Calculated properties

At the G0W0+BSE level, a 2D sheet of In₂Ca₂S₅ shows a binding energy of the lowest zero-momentum exciton of 0.458 eV and a photon energy of the first optically allowed exciton resonance of 2.236 eV.
According to G0W0+BSE, rhombohedral TaNaO₃ (#161) has a binding energy of the lowest zero-momentum exciton of 0.500 eV and a n_BSE(589 nm) of 2.353.
At the G0W0+BSE level, tetragonal SiGeO₄ (#82) (m/n superlattice, m = 1, n = 1) shows a binding energy of the lowest zero-momentum exciton of 1.500 eV and a n_BSE(589 nm) of 1.569.
At the HSE06+BSE level, InNbO4 (Cmcm) shows a binding energy of the lowest zero-momentum exciton of 0.616 eV and a n_BSE(589 nm) of 2.011.
At the HSE06+BSE level, tetragonal AuRbC₂ (#123) (remark: doubtful: the k-mesh, or the interpolation on it, may be too coarse) shows a binding energy of the lowest zero-momentum exciton of 0.723 eV.
According to HSE06+BSE, BaSrGaNbO6 (R-3m) (2 + 2 superlattice) has a binding energy of the lowest zero-momentum exciton of 0.816 eV and a n_BSE(589 nm) of 2.231.
At the G0W0+BSE level, ferroelectric LiTaO3 (R3c) shows a binding energy of the lowest zero-momentum exciton of 0.572 eV and a n_BSE(589 nm) of 2.294. When it is measured, the refractive index is 2.18 (at 633 nm, zero field).
At the HSE06+BSE level, orthorhombic AgLaO₃ (#40) (remark: doubtful) shows a binding energy of the lowest zero-momentum exciton of 0.898 eV and a photon energy of the first optically allowed exciton resonance of 2.157 eV.
According to HSE06+BSE, tetragonal ReLaRb₂N₄ (#82) (remark: doubtful) has a binding energy of the lowest zero-momentum exciton of 0.556 eV and a photon energy of the first optically allowed exciton resonance of 2.514 eV.
At the G0W0+BSE level, orthorhombic TaYO₄ (#36) shows a binding energy of the lowest zero-momentum exciton of 0.589 eV, a photon energy of the first optically allowed exciton resonance of 5.226 eV and a n_BSE(589 nm) of 2.163.
According to HSE06+BSE, InBiV2O8 (P2/c) (2 + 2 superlattice) has a binding energy of the lowest zero-momentum exciton of 0.606 eV.
At the HSE06+BSE level, tetragonal VInO₄ (#88) shows a binding energy of the lowest zero-momentum exciton of 0.509 eV, a R at 589 nm of 17.41 % and an index of refraction n for 589 nm light of 2.432.